{"formula": "[Cr(C6H6O7)(H2O)4]+ (solvent: water)", "case": "octahedral, quartet, ligand bound by 1 alcohol O and 1 carboxyl O, protonated at carboxyl O ×2; ligand, in any protonation state: citrate", "xc": "B3LYP-D4/C-PCM with no outer waters", "bond length between Cr and the ligand's alcohol O [Å]": 1.868, "Cr–O(carboxyl) distance [Å]": 1.939, "shortest Cr–OH2 bond length [Å]": 2.029, "longest Cr–O(aqua) distance [Å]": 2.081}